Simulation summary

Q: What does HISS give for a (001) slab of FeRh2Al8 (around 11 Å in thickness, indices relative to the ordered structure's axes, outermost Al exchanged for Ga) (remark: doubtful)?
A: The workfunction is 4.6 eV.

Q: What does HSE06 give for the (11-20) face of GdGa2 (No. 191) (thickness t = 4.2 Å)?
A: The theoretical bandgap is 0.0 eV.

Q: What does evGW0@r2SCAN give for a Ru_Zn center in LiNbO3-type ZnTiO3 (No. 161) (site fraction 1/8)?
A: The theoretical width of the largest electronic gap close to EF is 3.050 eV and the theoretical HOMO-LUMO gap is 3.050 eV.
In experiments on undoped ZnTiO3 (R-3), the band gap is 3.1 eV.

Q: What does r²SCAN give for the (010) surface of TaNb2Mo2Si10 (Fmmm) (8.0 Å film)?
A: The surface energy is 2.0 J m⁻².

Q: What does MACE-MPA-0 (machine-learned potential) give for a Zn_Cu center in Rb2Cu2TiS4 (No. 132) (site fraction 1/8)?
A: The substitutional energy is -0.1 eV.

Task: estimate the HSE06 result for Ti6PtGe2 (No. 189).
Answer: near-Fermi-level density of states (DOS, window half-width ≈ 0.2 eV) 0.630 states/eV per atom

Q: What does PET-OMat-S (machine-learned potential) give for the (101) face of MgSc3Au2 (No. 123) (thickness t = 13.0 Å)?
A: The surface energy is 1.2 J m⁻².

Q: What does SevenNet-0+D3(BJ) (machine-learned potential) give for CsSn2Br5 (No. 140)?
A: The heat of formation is -1.3 eV/atom.